Calculations on an O atom (bonded to 1 Ga and 2 Zn; 2.76 Å from the defect) at an O vacancy (charge +2; the missing O was bonded to 2 In and 1 Zn; nearest metals In at 1.7 Å, In at 2.4 Å, Zn at 2.8 Å, Ga at 3.1 Å and Zn at 3.5 Å) in amorphous In-Ga-Zn oxide (In:Ga:Zn = 2:1:2) with HSE06 on r2SCAN geometries (remark: such values missed their lab check; a learned potential made the glass) yield a quadrupole coupling C_Q of ¹⁷O of 4.54 MHz.
With r2SCAN, we obtain for Y on Hf's site next to a vacancy of O in monoclinic HfO2 (P21/c) (on the O site with 3 Hf neighbours at a mean 2.08 Å, net spin 0 μB at charge -1 and 1 μB at charge -2) (remark: the pair isn't bound at some charges; one charge would lose its carrier to a band; from an extrapolated curve; such values missed their lab check) a relaxation energy (charge -2, from the geometry of charge -1) of 0.62 eV and a Huang Rhys factor (charge -2, from the geometry of charge -1) of 15.
Calculations on an additional H atom in a-Ta₅₀C₂₅N₂₅ (mean across supercells, equilibrium occupancy θ = 0.5 at the most stable site, ideal H₂ gas) with PBEsol on rescaled r2SCAN geometries (remark: not checked against measurements; a cell of the glass isn't fully settled; a learned potential made the glass) yield a log10 of the gas pressure in bar (25 °C) of -12.1, a log10 of the gas pressure in bar (100 °C) of -8.3 and a log10 of the gas pressure in bar (400 °C) of -1.5.
Calculations on interstitial H at the As core of the 90° Shockley partial in AlAs (F-43m) (Burgers vector 1/6⟨112⟩, line along ⟨110⟩, glide plane (111), core structure: glide set, with the double-period reconstruction, one defect per 16.1 Å of line) with HSE06 on r2SCAN geometries (remark: not checked against measurements; includes the potential of a charged line, which depends on the cell) yield a transition level above the bulk valence band (-1/-2, at the core) of 1.33 eV.
With optB88-vdW//rev-vdW-DF2, we obtain for the reaction CH3CH(CH3)OH* → CH3CH(CH2)OH* + H* on Rh(111) precovered with 1.9 (EtCp) per nm² (1.57 nm² cell) (remark: the same calculation in rev-vdW-DF2 missed its lab check on clean surfaces' barriers) an activation barrier from the adsorbed reactant of 0.90 eV.
With rev-vdW-DF2, we obtain for the band of the bend of OH bonded to Ga (the lower in wavenumber of 2 such; one mode per cell) at the reacting site after the step O-H* + O-AlMe2* → (O)2AlMe* + CH4 (earlier: AlMe3 monomer binds at O-H and loses Me as CH4) on amorphous InGaZnO4 with 6.9 OH per nm² (1.2 nm² cell) (remark: such values missed their lab check in r2SCAN+rVV10; one small patch, and a learned potential made the glass; the product may have lower forms) a harmonic wavenumber of 819 cm-1.
With r2SCAN, we obtain for H at an interstitial site in amorphous In-Hf oxide (In:Hf = 5:1 at. ratio) (-1 charge state, H–In bond lengths 1.72 Å and 2.22 Å, shortest H···O distance 2.46 Å) (remark: a learned potential made the glass; this method's wavenumbers just missed their lab check) a highest harmonic wavenumber of H of 1758 cm-1 and a Bader charge of H of -0.35 e.
With optB88-vdW//rev-vdW-DF2, we obtain for the reaction Ir(MeCp)(cod)* → Ir(MeCp)* + cod* on Ir(111) precovered with 0.6 (MeCp) per nm² (1.61 nm² cell, cod: 1,5-cyclooctadiene) (remark: the same calculation in rev-vdW-DF2 missed its lab check on clean surfaces' barriers; DFT didn't follow the whole path) an activation barrier from the adsorbed reactant of 1.96 eV and an energy of the transition state relative to the gas-phase reactant of 0.60 eV.
Calculations on an O atom (bonded to 2 In and 1 Ga; 2.44 Å from the defect) at an O vacancy (charge +2; the missing O was bonded to 1 In and 2 Ga; nearest metals In at 1.9 Å, Ga at 2.0 Å, Ga at 2.6 Å, Ga at 2.7 Å and In at 3.3 Å) in amorphous indium-gallium oxide (1:5 In:Ga) with LAK on r2SCAN geometries (remark: such values missed their lab check; a learned potential made the glass; includes a lasting rearrangement of the glass) yield a quadrupole coupling C_Q of ¹⁷O of 3.95 MHz.
Calculations on Nb at the (11-22)[1-100] symmetric tilt grain boundary of hcp Ru (Ru substitutional site, 2.3 Å off the boundary plane, 1 solute/0.95 nm²) with r2SCAN (remark: this method missed its lab check) yield a segregation energy from a substitutional site in bulk Ru (negative if bound) of -0.12 eV.
Calculations on H at an interstitial site (Hᵢ) in tungsten disilicide (I4/mmm) (most favorable position, H surrounded by 2 Si and 2 W atoms) with r2SCAN yield a vibrational energy ħω of H in the fixed host (lowest of three modes) of 123 meV, a vibrational energy ħω of H in the fixed host (middle of three modes) of 148 meV and a vibrational energy ħω of H in the fixed host (highest of three modes) of 162 meV.
With r2SCAN on HSE06 geometries, we obtain for a Cu-on-Sn substitution (Cu_{Sn}) in rutile tin dioxide (charge 0, spin 3/2, about C2v symmetry, nucleus: Cu with 6 O at 1.92 to 2.08 Å, part of the defect and with the most spin) (remark: transition-metal guests' couplings missed their lab check; the ground state is unsure; much of the isotropic part may be the PAW potential's error; the orbital term is left out, and may be large) an isotropic ⁶³Cu hyperfine coupling a of -171 MHz.
Calculations on the reaction Al(Me2amd)2* + F* → Al vacancy + AlF(Me2amd)2(g) (Me2amd = N,N'-dimethylacetamidinate) at a top Al atom (originally bonded to 6 F) on α-AlF₃(01-12) at its sixfold-coordinated site (1.92 nm² surface cell) with r2SCAN+rVV10 (remark: not checked against measurements; a state may be metastable) yield a desorption energy of the etch product of 5.22 eV.
With RPBE, we obtain for a periodically ordered alloy containing 1 Te_W per 16 W lattice sites in tungsten (Im-3m) (uncharged W₁₅Te ordered cell, symmetry Pm-3m, pulled along [100] under uniaxial stress) a true tensile stress (at 1% tensile strain) of 2.80 GPa, a true tensile stress (at 2.5% tensile strain) of 6.58 GPa, a true tensile stress (at 5% tensile strain) of 11.9 GPa, a true tensile stress (at 7.5% tensile strain) of 16.2 GPa, a true tensile stress (at 10% tensile strain) of 19.2 GPa and a true tensile stress (at 12.5% tensile strain) of 20.5 GPa.
With PBEsol ΔSCF on r2SCAN+rVV10 geometries, we obtain for a Ru atom (in C5H5Ru; bonded to 5 C, and to 4 Al of the surface) of the adsorbed product of the step RuCp2 → Ru(C5H5)* + C5H5* on bare Al(111) (coverage 0.91 per nm²) (remark: its lab check passed, but had no case like this; its calibration, in a metal, may not carry over; the product may have lower forms; less sure for a transition metal in a compound) a core-level Ru 3d5/2 binding energy (from the Fermi level, calibrated to one measured line) of 279.34 eV.
Calculations on randomly distributed substitutional S on Al sites in nickel monoaluminide (Pm-3m) (11.8 defects per 100 lattice sites, i.e. 24% of the Al sublattice, static lattice, directionally averaged) with r2SCAN + Kubo-Greenwood on PBEsol geometries (remark: the lattice partly rebuilt itself on relaxing; not fully relaxed) yield a residual resistivity of 133 μΩ cm and a residual resistivity per defect concentration of 11 μΩ cm per % of sites.
With harmonic transition-state theory on optB88-vdW//rev-vdW-DF2, we obtain for the reaction Si3H8* → SiH3SiH2SiH2* + H* on Si-terminated NiSi2(111) precovered with 7.8 CO per nm² (1.15 nm² cell) (remark: the same calculation in rev-vdW-DF2 missed its lab check on clean surfaces' barriers; the surface itself rearranges; the layer rearranges into a lower form than its reference; an adsorbed state may be short-lived; the layer has a lower arrangement that the search missed; counts from the reactant's rearranged layer; the top may be too high, as its layer is in a higher form than the reactant's; the layer is metastable) a log10 of the forward rate constant in s⁻¹ (200 °C) of 4.1, a log10 of the forward rate constant in s⁻¹ (300 °C) of 5.3 and a log10 of the forward rate constant in s⁻¹ (400 °C) of 6.2.
With PBEsol, we obtain for rutile TiO2 ((111) film at 0% biaxial strain, space group I212121, the ideal rutile cell's axes a ≤ b) (remark: the same calculation in r2SCAN+rVV10 missed its lab check; its symmetry isn't settled; r2SCAN+rVV10 missed a lab check of how strain shifts anatase's soft mode; undoped rutile TiO2 comes out much too soft) a soft-mode share of the ionic permittivity along a of 0.93 and a soft-mode share of the ionic permittivity along b of 0.93.
Calculations on a pair made of a Hf-on-Si substitution and a C-on-Si substitution (Hf_{Si}–C_{Si}) in beta-silicon nitride (P6₃/m) (charge -3, spin 1/2, about C1 symmetry, nucleus: Si with 4 N at 1.70 to 1.74 Å, 2.6 Å from the atom with the most spin) with HSE06 yield a net spin on the atom (in its Voronoi cell) of 0.021 electrons, a net s spin on the atom (in its PAW sphere) of 0.010 electrons, a net p spin on the atom (in its PAW sphere) of 0.010 electrons and a net d spin on the atom (in its PAW sphere) of 0.002 electrons.
Calculations on a W-on-Hf substitution (W_{Hf}) in hafnium silicate (I4₁/amd) with DD-RSH-CAM yield an emission width at 300 K (hole capture at charge 0) of 0.81 eV.
Calculations on SiH₄* → SiH₃* + H* on the Si-terminated TaSi₂(10-12) surface with 7.9 CH₃O/nm² preadsorbed (surface cell area 1.53 nm²) with rev-vdW-DF2 (remark: the layer has a lower arrangement that the search missed; the surface itself rearranges; counts from the reactant's rearranged layer; the top may be too high, as its layer is in a higher form than the reactant's; the search may have missed a lower arrangement of the layer; may include a further rebuilding of the surface) yield a Si-H distance in the transition state (breaking bond) of 2.19 Å, a magnitude of the transition state's imaginary frequency (rigid slab) of 311 cm-1, a net Bader charge on the adsorbate in the transition state of -0.83 e and a zero-point correction to the forward barrier of -0.03 eV.
Calculations on ZnO (P63mc) with Bi on 6.25% of the Zn sites (2.6×10²¹ cm⁻³) (periodic array of neutral dopants, at the undoped r2SCAN lattice, no spin-orbit coupling) with LAK on r2SCAN geometries (remark: not checked against measurements; the Fermi level is uncertain) yield a Fermi level above the conduction band edge of 0.989 eV.
With r2SCAN + a Boltzmann size-effect model, we obtain for LiIr₃ (Imm2) (monocrystalline with (011) top facet, current flow along [100], zero surface specularity) (remark: not checked against measurements; its bulk resistivity comes from a calculation that missed its lab check) a square-wire resistivity at 295 K (5 nm wide) of 13.7 μΩ cm, a square-wire resistivity at 295 K (10 nm wide) of 11.5 μΩ cm and a square-wire resistivity at 295 K (20 nm wide) of 10.2 μΩ cm.
With LAK on r2SCAN geometries, we obtain for an O atom (bonded to 2 In and 1 Ga; 3.16 Å from the defect) at an O vacancy (charge 0; the missing O was bonded to 1 In and 2 Ga; nearest metals Ga at 1.7 Å, Ga at 2.0 Å, In at 2.4 Å, In at 2.9 Å and Ga at 3.7 Å) in amorphous indium-gallium oxide (2:1 In:Ga) (remark: such values missed their lab check; a learned potential made the glass; it may ionize in a larger cell) a quadrupole coupling C_Q of ¹⁷O of 3.70 MHz.